DFT results

| formula | case | functional | remark | segregation energy from the same sort of site in bulk Al3Sc (negative if bound) (most stable site) [eV] |
|---|---|---|---|---|
| Mg substituting for Sc at the Σ5 (210)[001] symmetric tilt grain boundary in L12 Al3Sc | with 0.89 solute atoms per square nanometre | r²SCAN | not checked against measurements | -0.45 |